crystal & space group & case & method & remark & result \\
\hline
SnZnTe2 & #186 & nanosheet, 1 ML & optB86b-vdW & doubtful & electron affinity 4.72 eV \\
Sr2CaSnTe4 & #10 & - & DFT-r2SCAN & - & lattice constant a 8.031 Å; lattice constant b 4.631 Å; lattice constant c 8.046 Å \\
InSb4Te7 & #164 & neutral V_Te (site 4 of 4), 36-atom supercell, elemental reference states & MS0 & doubtful: it includes the strain energy of another functional's geometry & formation energy 1.40 eV \\
KZnP & #187 & (11-20) surface, 12.1-Å-thick slab & DFT (LDA) & - & electron affinity 2.70 eV \\
half-Heusler HfPtPb & #216 & (110) surface, 4.5-Å-thick slab & r2SCAN+SOC & doubtful: it includes the strain energy of another functional's geometry & surface energy 1.43 J/m² \\
Zr2TiSe3Te3 & Cm & - & rVV10 & - & density of states within about 0.4 eV of the Fermi level 0.354 states/eV per atom \\
PdPtGe & P4/nmm & - & DFT-PBEsol & without LO-TO splitting & highest zone-center phonon frequency 283 cm⁻¹ \\
Na4MgSiGeSe6 & P1 & - & DFT-PBEsol & - & volume 23.6 Å³ per atom \\
SrV2P4O14 & #2 & N_O (site 5 of 7), site fraction 1/28 & PBE0 & doubtful & computed widest gap near the Fermi level 3.950 eV \\
LaPd4Al & Cmmm & Ba substituting for La, 1 in 6 & DFT-PBEsol & - & density of states within about 0.4 eV of the Fermi level 0.343 states/eV per atom \\
IrSb2 & #14 & (010) surface, 6.6-Å-thick slab & MACE-MPA-0+D3(BJ) (machine-learned potential) & - & surface energy 1.42 J/m² \\
Cd3ZnSe3Te & #160 & neutral Se_Te, 32-atom supercell, elemental reference states & MACE-MPA-0 (machine-learned potential) & - & formation energy -0.45 eV \\
α-Ge3N4 & - & Mn_Ge (site 2 of 2), site fraction 1/12 & DFT-HSE06 & - & substitution energy 1.80 eV \\
Au4Zn & #166 & (10-11) surface, 10.0-Å-thick slab & HISS & - & density of states within about 0.2 eV of the Fermi level 0.285 states/eV per atom \\
TaNbS5 & #5 & - & DFT-r2SCAN & - & hole mass (harmonic mean over directions) 0.491 m_e; energy of mixing from Ta2S5 and Nb2S5 in the C2/c structure 0.543 meV/atom \\
TiMnIrZn & #216 & (110) surface, 6.3-Å-thick slab & DFT-r2SCAN & doubtful & mean distance to the nearest neighbour 2.539 Å; distance between the film's outermost nuclei 4.607 Å; shortest distance between two atoms 2.450 Å \\